First-principles data

| Crystal | Space group | System | Functional | Remark | Result |
|---|---|---|---|---|---|
| Be2Zr(10-11) surface | P6/mmm, No. 191 | 9.2 Å film | PBEsol | doubtful: the cells may differ in a second way, such as a distortion that only some of them made, so their differences needn't come from the stated change | WF 3.62 eV |
| Al3RhRu2 | P4/mmm, No. 123 | V_Al[0] (next to 8 Ru), 24-atom cell | MS-B86bl | - | DOS within ~0.4 eV of EF 0.743 states/eV per atom |